Computed values

## Si: the Si(001) surface with 1 As, 1 Si and 2 H added, structure d46e4f
r2SCAN results
energy from the start: -3.33 eV

## HfO2: polar orthorhombic HfO2 with 4 C and 1 N added, and 3 O removed, in charge state +1, structure adfe4b
PBEsol results
energy from the start: 0.24 eV